* α-Al₂O₃, substitutional Zr on the Al site, charge 0, spin 1/2, about C1 symmetry, nucleus: Al with 6 O at 1.84 to 2.01 Å, 3.5 Å from the atom with the most spin: PBEsol on HSE06 geometries quadrupole coupling constant CQ(²⁷Al) -5.84 MHz, integrated spin magnetization in the atom's Voronoi volume 0.006 electrons